First-principles data

A Br atom (in BrSi; bonded to Si) of reacted SiBr4 (split into BrSi (on Mo) and 3 × Br (on Mo)) on bare Mo(110) (coverage 0.89 per nm²) was studied in r2SCAN ΔSCF on r2SCAN+rVV10 geometries (remark: not checked against measurements; other products may be lower), where its Br 3d5/2 BE shift, initial-state part (adsorbate-free surface WF added, reference: Br bonded to Si in gas-phase SiBr4) equals -0.62 eV.